r²SCAN+D3(BJ) run on monoclinic Nb2Mo3S7Se3 [Cm] finished: unit-cell edge length a = 12.49 Å, lattice constant b = 3.276 Å, c-axis lattice parameter = 14.64 Å, density ρ = 5.404 g/cm³, average nearest-neighbor distance ⟨dNN⟩ = 2.443 Å, ∠(a, c) of the conventional cell = 106.4 degrees
r²SCAN run on orthorhombic TaTi3C4 [Cmmm] finished: unit-cell edge length a = 6.173 Å, lattice constant b = 8.721 Å, c-axis lattice parameter = 3.090 Å
r²SCAN run on orthorhombic Hf2TiRh2NiAl3 [Amm2], In_{Al} (10-fold site), 1/9 substitution finished: unit-cell edge length a = 3.183 Å, lattice constant b = 12.47 Å, c-axis lattice parameter = 7.242 Å, average distance from the dopant site to its 2 nearest neighbors = 2.567 Å, change in average atomic volume = 1.148 %
r²SCAN run on orthorhombic GaSbO4 [Pnc2] finished: unit-cell edge length a = 5.001 Å, lattice constant b = 4.557 Å, c-axis lattice parameter = 5.588 Å, density ρ = 6.663 g/cm³, average nearest-neighbor distance ⟨dNN⟩ = 1.962 Å, mean Ga–neighbor distance (6 nearest neighbors) = 1.998 Å [experiment: GaSbO4 (tetragonal, P42/mnm): density = 6.57 g/cm³]
r²SCAN run on tetragonal VMn2Al5 [I4/mmm] (remark: doubtful) finished: unit-cell edge length a = 3.847 Å, c-axis lattice parameter = 15.17 Å
r²SCAN run on triclinic ordered Ge0.125Si0.875 [P1], Al_{Si} (site 6 of 14), 1/28 substitution finished: unit-cell edge length a = 3.875 Å, lattice constant b = 8.683 Å, c-axis lattice parameter = 10.22 Å, average distance from the dopant site to its 4 nearest neighbors = 2.430 Å, change in average atomic volume = 0.759 %
r²SCAN run on monoclinic ordered Ga0.25Al0.75P0.75Sb0.25 [Cm] finished: unit-cell edge length a = 6.879 Å, lattice constant b = 3.973 Å, c-axis lattice parameter = 13.16 Å, density ρ = 3.373 g/cm³, average nearest-neighbor distance ⟨dNN⟩ = 2.404 Å, mean Sb–neighbor distance (4 nearest neighbors) = 2.581 Å
r²SCAN run on Heusler LiRhGa2, Ir_{Rh}, 1/8 substitution finished: unit-cell edge length a = 6.009 Å, average distance from the dopant site to its 8 nearest neighbors = 2.612 Å, change in average atomic volume = 0.107 %
r²SCAN run on hexagonal Hf2IrAl3 [P6_3/mmc], Pt_{Ir}, 1/6 substitution finished: unit-cell edge length a = 5.227 Å, c-axis lattice parameter = 8.401 Å, average distance from the dopant site to its 6 nearest neighbors = 2.605 Å, change in average atomic volume = 0.165 %
r²SCAN run on Ga3Al2N2P3 [Cm], O substituting for N (next to 2 Al and 2 Ga), 1 in 6 finished: unit-cell edge length a = 11.98 Å, lattice constant b = 3.587 Å, c-axis lattice parameter = 8.752 Å, average distance from the dopant site to its 4 nearest neighbors = 2.091 Å, change in average atomic volume = 0.440 %
r²SCAN run on monoclinic Nb3MoRu [C2/c], W_{Mo}, 1/6 substitution finished: unit-cell edge length a = 4.527 Å, lattice constant b = 16.21 Å, c-axis lattice parameter = 4.519 Å, average distance from the dopant site to its 8 nearest neighbors = 2.767 Å, change in average atomic volume = 0.074 %
r²SCAN run on Ta2RuCo5 [Cmmm], Pd substituting for Ru, 1 in 4 finished: unit-cell edge length a = 7.322 Å, lattice constant b = 7.305 Å, c-axis lattice parameter = 3.654 Å, average distance from the dopant site to its 12 nearest neighbors = 2.615 Å, change in average atomic volume = 0.180 %
HSE run on Ca3WO6 [R-3] finished: unit-cell edge length a = 9.354 Å, c-axis lattice parameter = 10.99 Å
r²SCAN run on hexagonal Ga2S3 [P6_1], Li_{Ga} (site 1 of 2), 1/12 substitution finished: unit-cell edge length a = 6.517 Å, c-axis lattice parameter = 18.01 Å, average distance from the dopant site to its 4 nearest neighbors = 2.508 Å, change in average atomic volume = 0.145 %
r²SCAN run on monoclinic Y2Rh2In [C2/m], La_{Y}, 1/12 substitution finished: unit-cell edge length a = 9.351 Å, lattice constant b = 5.898 Å, c-axis lattice parameter = 4.410 Å, average distance from the dopant site to its 15 nearest neighbors = 3.357 Å, change in average atomic volume = 0.864 %
r²SCAN run on tetragonal Ag3GeS4 [I-42m] finished: unit-cell edge length a = 5.657 Å, c-axis lattice parameter = 11.18 Å